Task: estimate the r²SCAN result for Th2MnCoC2H2 (P4_2/mnm).
Answer: magnetic moment 0.0 μB/atom

Task: estimate the r2SCAN+rVV10 result for SnC (P-1).
Answer: magnetic moment 0.0 μB/atom

Task: estimate the HSE result for Ca2Cu3Mn3Tc8O24 (Pm-3) (remark: the magnetic order is undecided).
Answer: magnetic moment 0.1 μB/atom

Task: estimate the r²SCAN result for SrCuZnF7 (C2/c).
Answer: magnetic moment 0.2 μB/atom

Task: estimate the r²SCAN result for Zr5Co3C (P4/mmm) (remark: the magnetic order is undecided).
Answer: magnetic moment 0.0 μB/atom

Q: What does r2SCAN+rVV10 give for AlAsO4 (P3_121)?
A: The magnetic moment is 0.0 μB/atom.

Task: estimate the r²SCAN result for La2CdS4 (I-42d).
Answer: magnetic moment 0.0 μB/atom

Q: What does r²SCAN give for RuWO4 (P-42_1m)?
A: The magnetic moment is 0.0 μB/atom.

Q: What does r2SCAN+U+rVV10 give for GeW2O7 (C2) (remark: the magnetic order is undecided)?
A: The magnetic moment is 0.2 μB/atom.

Task: estimate the r²SCAN result for GaSiO2 (R-3m).
Answer: magnetic moment 0.0 μB/atom

Task: estimate the r2SCAN+rVV10 result for HfTiMnNiSi2 (P31m).
Answer: magnetic moment 0.3 μB/atom

Q: What does r2SCAN+U give for MnFeVO5 (Pnma)?
A: The magnetic moment is 0.0 μB/atom.

Q: What does r2SCAN+rVV10 give for Si3BC3S (P-3m1)?
A: The magnetic moment is 0.0 μB/atom.

Q: What does r2SCAN+rVV10 give for AgCuFeAlTe4 (Pmm2)?
A: The magnetic moment is 0.0 μB/atom.

Task: estimate the r²SCAN result for Lu2MoO5 (C2/m) (remark: the magnetic order is undecided).
Answer: magnetic moment 0.0 μB/atom

Task: estimate the r²SCAN result for Li2CaNiS3 (R3m) (remark: the magnetic order is undecided).
Answer: magnetic moment 0.3 μB/atom